Q: What does DD-r²SCAN give for Sc on Si's site in alpha-quartz SiO2 (P3221) (net spin 1 μB at charge 0 and 0 μB at charge -1)?
A: The (0/1-) charge transition level above the VBM is 3.21 eV and the (0/1-) charge transition level below the CBM is 7.37 eV.

Q: What does DD-PBE0 on r²SCAN geometries give for interstitial Cu in amorphous GeO2 (average of the lowest-energy sites of the cells) (remark: not checked against measurements; a learned potential made the glass)?
A: The (2+/1+) charge transition level above the VBM is 3.64 eV, the (1+/0) charge transition level above the VBM is 5.60 eV and the (0/1-) charge transition level above the VBM is 6.01 eV.

Task: estimate the r²SCAN with HSE06 band edges result for O-site S in tungstia (WO3) (P2_1/c) (site 4e (2 × W, mean bond length 1.97 Å)) (remark: a lower state may be missing; the host's gap is unsure).
Answer: (4+/0) charge transition level above the VBM 2.23 eV and (4+/0) charge transition level below the CBM 0.88 eV

Task: estimate the r²SCAN with HSE06 band edges result for Ge-site In in zincblende GeSi (remark: this method missed its lab check).
Answer: (0/1-) charge transition level above the VBM 0.14 eV and (0/1-) charge transition level below the CBM 0.95 eV

Task: estimate the r²SCAN with HSE06 band edges result for C-site In in 3C-carborundum (F-43m) (remark: this method missed its lab check).
Answer: (2+/1+) charge transition level above the VBM 1.32 eV, (2+/1+) charge transition level below the CBM 0.91 eV, (1+/0) charge transition level above the VBM 1.75 eV and (1+/0) charge transition level below the CBM 0.48 eV

Task: estimate the HSE result for oxygen interstitial defect in a-In-Ga-O, In/Ga = 1/5 (where at net charge 0 the defect is a peroxide dumbbell, its two O ends bound to Ga at 1.99/2.07 Å and 1.88/2.34 Å respectively) (remark: a learned potential made the glass; not checked against measurements, and a related check on crystals missed; one site in one model).
Answer: (0/2-) charge transition level above the VBM 1.19 eV

Task: estimate the r²SCAN with HSE06 band edges result for a Zn interstitial in zincblende boron monophosphide (F-43m) (remark: a lower state may be missing).
Answer: (2+/1+) charge transition level above the VBM 1.56 eV and (2+/1+) charge transition level below the CBM 0.40 eV

Q: What does HSE give for Fe_W–V_Se complex in free-standing monolayer 2H-WSe2 (remark: such values missed their lab check)?
A: The (1+/0) charge transition level above the VBM is 0.10 eV, the (1+/0) charge transition level below the CBM is 1.97 eV, the charge-state transition energy E(+1/0) on the absolute vacuum scale is -5.37 eV, the (0/1-) charge transition level above the VBM is 1.17 eV, the (0/1-) charge transition level below the CBM is 0.91 eV and the charge-state transition energy E(0/-1) on the absolute vacuum scale is -4.31 eV.

Q: What does HISS give for O-site N in β-gallium sesquioxide (C2/m) (4-fold Ga-coordinated O site, mean distance 2.01 Å, total magnetic moment 1 μB for q = 0 and 0 μB for q = -1, metastable configuration for q = 0) (remark: this method missed its lab check)?
A: The (0/1-) charge transition level above the VBM is 2.42 eV and the (0/1-) charge transition level below the CBM is 2.97 eV.
In the lab, Ga2O3 (β, C2/m) shows a defect level above the valence band of 0.165 eV (film, for N, acceptor).

Q: What does HSE give for substitutional N on the B site (N_B) in freestanding monolayer h-BN (remark: such values missed their lab check)?
A: The (1+/0) charge transition level above the VBM is 1.29 eV, the charge-state transition energy E(+1/0) on the absolute vacuum scale is -5.28 eV, the (0/1-) charge transition level above the VBM is 5.79 eV and the charge-state transition energy E(0/-1) on the absolute vacuum scale is -0.78 eV.

Task: estimate the HSE06 + a hydrogenic model with r²SCAN's band mass result for a Na interstitial in rhombohedral moly disulfide (remark: a lower state may be missing; this method missed its lab check).
Answer: (1+/0) charge transition level above the VBM 1.26 eV and (1+/0) charge transition level below the CBM 0.08 eV

Q: What does HSE give for the complex formed by an O interstitial and a vacancy in diamond-cubic germanium (Fd-3m) (global-minimum configuration found for each charge state)?
A: The (0/1-) charge transition level above the VBM is 0.32 eV, the pressure derivative of the (0/-1) level position above the valence-band maximum is 20 meV/GPa and the pressure coefficient of the (0/-1) transition level relative to the conduction band, as depth below the CBM is 31 meV/GPa.

Q: What does DD-RSH-CAM give for Hf-site Be in monoclinic hafnium(IV) oxide (P2_1/c)?
A: The (2+/1+) charge transition level above the VBM is 1.67 eV and the (2+/1+) charge transition level below the CBM is 5.11 eV.

Task: estimate the r²SCAN with HSE06 band edges result for a Si interstitial in wurtzite aluminium nitride (remark: a lower state may be missing; the guest may have taken a host atom's site; an unsure finite-size correction; the host's gap may be too narrow).
Answer: (4+/2+) charge transition level above the VBM 2.29 eV and (4+/2+) charge transition level below the CBM 3.31 eV

Q: What does HISS give for a C interstitial in β-trisilicon tetranitride (spin magnetic moments of 1 and 0 μB in charge states -3 and -4, respectively, metastable in charge state -3) (remark: one charge is never the lowest (negative U); the same atoms are lower as another defect; an unsure charge correction; this method missed its lab check)?
A: The (3-/4-) charge transition level above the VBM is 4.57 eV and the (3-/4-) charge transition level below the CBM is 2.05 eV.

Task: estimate the G0W0@r²SCAN + r²SCAN relaxation energies result for Al-site La in Al7N8Sc (Cm) (ordered compound, not a random alloy, Wyckoff site 2a, 4 × N at d_avg = 1.91 Å) (remark: less sure for a partly filled d or f shell; a charge may not be stable; the host's gap may be too narrow; not converged with the cell's size; not checked against measurements).
Answer: (0/1-) charge transition level above the VBM 5.66 eV